First-principles data

- tetragonal Sr₂PtZnN (strontium platinum zinc nitride) (P4/mmm): hybrid DFT (HSE06) volume per atom 22.7 Å³/atom
- tetragonal Li₄Co intermetallic (I4/m): DFT-PBEsol volume per atom 14.9 Å³/atom